* otherwise H-covered Si(110), band of the Si-H stretch of SiH bonded to Ge (one mode per cell) at the reacting site after the step SiH2Cl* → SiH* + HCl(g) (at two bonded surface atoms (Ge-SiH2Cl and Ge-H)), 1.3 nm² cell: PBEsol (remark: not checked against measurements; the product may have lower forms) infrared intensity (per cell, field normal to the surface) 4.9 km/mol